Calculated properties

zinc-blende ZnSe (F4̄3m, no. 216), N on the Se site, charge -1, Td symmetry, local vibrational mode: the only one, 3-fold degenerate; r²SCAN; harm. freq. 545 1/cm; vibrational wavenumber in the harmonic approximation using a cell with 64 sites and a single k point 546 1/cm; harmonic LVM frequency (defect nitrogen as ¹⁵N instead of ¹⁴N) 528 1/cm
α-cristobalite SiO₂(101) slab bearing 4.9 single silanols (≡Si-OH) per square nanometer of surface, band of the C-H stretch of CH bonded to two C and Ru (5 modes per cell) at the reacting site before the step O-Ru(C5H5)* + H2O + H2O → O-Ru(OH)* + CpH + H2O (earlier: RuCp2 binds at O-H and loses Cp as CpH), 1.6 nm² per periodic cell; PBEsol (remark: such values missed their lab check in r2SCAN+rVV10); intensity-weighted average harmonic wavenumber 3128 1/cm
A-type lanthanum sesquioxide, Al on the La site complexed with Al on the La site, charge 0, Ci but nearly C2h symmetry, local vibrational mode: the 2nd highest of 7; r²SCAN (remark: its lab check passed, but had no case like this); harm. freq. 728 1/cm
wurtzite gallium mononitride (P6₃mc, no. 186), Fe on the Ga site complexed with Mg on the Ga site, charge 0, Cs symmetry, local vibrational mode: the highest of 3, mainly a stretch of N-Mg, in a phonon gap; r²SCAN (remark: its lab check passed, but had no case like this); harm. freq. 473 1/cm; harmonic frequency with ²⁶Mg replacing ²⁴Mg at the defect's Mg site 470 1/cm; harmonic LVM frequency for ¹⁵N instead of ¹⁴N at one nitrogen located 2.11 Å from the defect magnesium 464 1/cm
zinc-blende gallium monoarsenide (F4̄3m, no. 216), N on the As site complexed with O on the As site, charge +1, Cs symmetry, local vibrational mode: the highest of 6, mainly a stretch of Ga-N; PBEsol at r²SCAN's lattice; vibrational wavenumber in the harmonic approximation using a cell with 64 sites and a single k point 497 1/cm
(0001) face of beta-Si₃N₄ carrying 6.0 NH₂ sites and 6.0 NH sites per nm², band of the Hf-N stretch of NH2 bonded to Hf (the lower in wavenumber of 2 such; one mode per cell) at the reacting site after the step N-HfCl2(NH2)* + NH3 → N-HfCl(NH2)2* + HCl (earlier: HfCl4 binds at N-H and loses Cl as HCl, then NH3 replaces the grafted group's Cl with NH2, releasing HCl), 1.5 nm² per periodic cell; r²SCAN+rVV10 (remark: such values missed their lab check in r2SCAN+rVV10; the product may have lower forms; less sure, as it couples to atoms that were held); harm. freq. 487 1/cm
α-Al₂O₃(0001) (hydroxylated, bridging OH: 15.3 nm⁻²), band of the O-H stretch of OH bonded to two Al (the higher in wavenumber of 2 such; 3 modes per cell) at the reacting site before the step Ru(chd)(CO)3 → Ru(chd)(CO)2* + CO (chd = 1,3-cyclohexadiene), 1.4 nm² per periodic cell; rev-vdW-DF2 (remark: such values missed their lab check in r2SCAN+rVV10); intensity-weighted average harmonic wavenumber 3732 1/cm
Si(110) covered with hydrogen except at the reacting site, band of the Si-C stretch of CH3 bonded to Si (one mode per cell) at the reacting site after the step Ga(CH3)3(g) → Ga(CH3)2* + CH3* (at two bonded surface atoms (bare Si and bare Si)), 1.3 nm² per periodic cell; PBEsol (remark: the product may have lower forms); harm. freq. 667 1/cm
ordered Hf₀.₅Zr₀.₅O₂ (Pc, no. 7), C on the O site complexed with Si on the Hf site, polar orthorhombic phase, Hf and Zr in alternate (001) planes, charge +2, at a 4-fold site of O, C1 symmetry, local vibrational mode: the 2nd highest of 3, mainly a stretch of O-Si; r²SCAN (remark: its lab check passed, but had no case like this; may lie within the host's longitudinal optical band); harm. freq. 826 1/cm; harmonic vibrational wavenumber after ¹²C → ¹³C isotopic substitution of the defect's C 825 1/cm; ω_harm (defect ²⁸Si → ³⁰Si) 820 1/cm; harmonic LVM frequency with one ¹⁶O located 1.69 Å from the defect Si replaced by ¹⁸O 806 1/cm
clean amorphous InGaZnO₄ surface, band of the antisymmetric deformation of CH3 bonded to Ga (mixed with the antisymmetric deformation of CH3 bonded to Al; 2 modes per cell) at the reacting site before the step AlMe2* → AlMe* + Me* (earlier: AlMe3 monomer dissociates at its bond to Me), 1.2 nm² per periodic cell; r²SCAN+rVV10 (remark: such values missed their lab check in r2SCAN+rVV10; one small patch, and a learned potential made the glass); intensity-weighted average harmonic wavenumber 1441 1/cm; harmonic frequency ω of the deuterated analog (D for H) 1041 1/cm
4H-carborundum, N on the C site complexed with N in an interstitial position, 4H polytype, charge +1, Cs symmetry, local vibrational mode: the highest of 5, mainly a stretch of C-N; r²SCAN; harm. freq. 1309 1/cm; harmonic LVM frequency (defect nitrogen pair as ¹⁵N¹⁵N instead of ¹⁴N¹⁴N) 1289 1/cm; harmonic LVM frequency ω with ¹³C instead of ¹²C at one C neighbor 1.39 Å from the defect N atom 1282 1/cm
Ir(111) covered by a quarter monolayer of fcc-hollow O in a (2×2) structure, band of the wag of CH2 bonded to C and Ir (one mode per cell) at the reacting site after the step Pt(MeCp)Me3 → C9H15Pt* + H* (Pt(MeCp)Me3 dissociates at a C-H bond of the ring's methyl), 1.0 nm² per periodic cell; PBEsol (remark: such values missed their lab check in r2SCAN+rVV10; the product may have lower forms); harm. freq. 1074 1/cm
diamond-cubic germanium, substitutional B atom complexed with a substitutional Si atom, at the measured lattice, charge -1, C3v symmetry, local vibrational mode: the highest of 4, mainly a stretch of Si-B; RPBE; vibrational wavenumber in the harmonic approximation using a cell with 64 sites and a single k point 609 1/cm
baddeleyite (zirconium(IV) oxide), Ge on the Zr site complexed with N on the O site, charge +1, at a 3-fold site of O, C1 symmetry, local vibrational mode: the only one, mainly a stretch of O-N; PBEsol at r²SCAN's lattice (remark: its lab check passed, but had no case like this); harm. freq. 873 1/cm
MgO(111) hydroxylated to 13.1 bridging OH per nm², gain peak (mostly the O-H stretch of hydrogen-bonded OH bonded to three Mg) in the infrared difference spectrum (after less before, reacting groups only, field normal to the surface, 20 cm-1 line width) of the step O-H* + HfCl4 → O-HfCl3* + HCl, 0.9 nm² per periodic cell; r²SCAN+rVV10 (remark: such values missed their lab check in r2SCAN+rVV10; the product may have lower forms); harm. freq. 3723 1/cm
hafnon (hafnium(IV) silicate), La on the Hf site complexed with P on the Si site, charge 0, C2v symmetry, local vibrational mode: the only one; HSE06 at r²SCAN's lattice (remark: its lab check passed, but had no case like this; may lie within the host's longitudinal optical band); harm. freq. 1148 1/cm
zinc-blende GaP (F-43m), Mg on Ga's site next to N on P's site, charge -1, C3v symmetry, local vibrational mode: the 3rd highest of 3, in a phonon gap; r²SCAN (remark: its lab check passed, but had no case like this); harm. freq. 274 1/cm; vibrational wavenumber in the harmonic approximation using a cell with 64 sites and a single k point 273 1/cm; harmonic frequency with ²⁶Mg replacing ²⁴Mg at the defect's Mg site 271 1/cm
bare InP(110), gain peak (mostly the umbrella of CH3 bonded to Si; the lower in wavenumber of 2 such) in the infrared difference spectrum (after less before, reacting groups only, field normal to the surface, 20 cm-1 line width) of the step SiMe3(NMe2) → SiMe3* + NMe2*, 1.5 nm² per periodic cell; r²SCAN+rVV10 (remark: the product may have lower forms); harm. freq. 1233 1/cm
hydroxylated monoclinic HfO₂(1̄11) with terminal and bridging OH densities of 2.3 and 2.3 nm⁻² respectively, band of the Al-O stretch of OH bonded to Al and Hf (mixed with the rock of CH2 bonded to Al and C; one mode per cell) at the reacting site after the step O-H* + AlEt3 → O-AlEt2* + C2H6, 1.3 nm² per periodic cell; PBEsol (remark: such values missed their lab check in r2SCAN+rVV10; the product may have lower forms); harm. freq. 599 1/cm
Mo(110) with no preadsorbed species, band of the symmetric Mo-Si stretch of SiH bonded to three Mo (one mode per cell) at the reacting site before the step Cl* + SiH3* → SiH3Cl (earlier: SiH3Cl dissociates at its bond to Cl), 1.1 nm² per periodic cell; PBEsol (remark: such values missed their lab check in r2SCAN+rVV10); harm. freq. 368 1/cm
Al(111) with no preadsorbed species, band of the Al-Cl stretch of Cl bonded to Al (one mode per cell) at the reacting site after the step MoCl4* → MoCl3* + Cl* (earlier: MoCl5 dissociates at its bond to Cl), 1.1 nm² per periodic cell; rev-vdW-DF2 (remark: such values missed their lab check in r2SCAN+rVV10; the product may have lower forms); harm. freq. 497 1/cm
Ru(0001) with no preadsorbed species, band of the skeletal bend at C bonded to O and W (mixed with the skeletal bend at W bonded to four C and four Ru; the higher in wavenumber of 2 such; 2 modes per cell) at the reacting site after the step W(CO)5* → W(CO)4* + CO* (earlier: W(CO)6 dissociates at its bond to CO), 1.0 nm² per periodic cell; r²SCAN+rVV10 (remark: such values missed their lab check in r2SCAN+rVV10; the product may have lower forms); intensity-weighted average harmonic wavenumber 503 1/cm
H-saturated Si₀.₅Ge₀.₅(100)-(2×1) with one H per dimerized surface atom, band of the Ge-H stretch of GeH bonded to three Si (one mode per cell) at the reacting site before the step Si-H* + Hf(NEtMe)4 → Si-Hf(NEtMe)3* + HNEtMe, 1.2 nm² per periodic cell; r²SCAN+rVV10 (remark: one random arrangement of the alloy); harm. freq. 2067 1/cm; fundamental frequency in the Morse oscillator model 1985 1/cm; harmonic frequency ω of the deuterated analog (D for H) 1471 1/cm
mixed adlayer of H₂S, SH and H on sphalerite-structure ZnS(110), formed by adsorbing one molecule per top-layer Zn and dissociating a third of the molecules, band of the free S-H stretch of hydrogen-bonded SH2 bonded to Zn (one mode per cell) at the reacting site before the step S-H* + HfCl4 → S-HfCl3* + HCl, 1.2 nm² per periodic cell; PBEsol; harm. freq. 2574 1/cm
cubic yttrium sesquioxide (Ia3̄, no. 206), Ge on the Y site complexed with Si on the Y site, charge +2, C1 symmetry, local vibrational mode: the 2nd highest of 4 found about its light atoms; PBEsol at r²SCAN's lattice (remark: its lab check passed, but had no case like this); harm. freq. 748 1/cm
Cu(111) with no preadsorbed species, band of the symmetric C-H stretch of CH3 bonded to Si (3 modes per cell) at the reacting site after the step SiMe3(NMe2) → SiMe3* + NMe2*, 0.9 nm² per periodic cell; PBEsol (remark: such values missed their lab check in r2SCAN+rVV10; the product may have lower forms); intensity-weighted average harmonic wavenumber 2904 1/cm
cubic diamond (carbon), substitutional S atom complexed with H in an interstitial position, charge 0, Cs symmetry, local vibrational mode: the 2nd highest of 3, a bend or wag of H across its bond to S; r²SCAN; harm. freq. 2019 1/cm; harmonic wavenumber with deuterium substituted for the hydrogen atom of the defect 1476 1/cm